| formula | symmetry | method | calculated smallest direct gap [eV] |
|---|---|---|---|
| orthorhombic ordered Cd0.5Hg0.25Zn0.25Te | Pmm2 | N12 | 0.323 |
| rhombohedral Ge2BiSbSe5 | R3m | HSE06 | 0.364 |